Simulation summary

Mo4IrRh3 in I4/mmm, #139 | RPA@r2SCAN | mixing energy relative to MoIr and MoRh in the P4/mmm structure: -25.39 meV atom⁻¹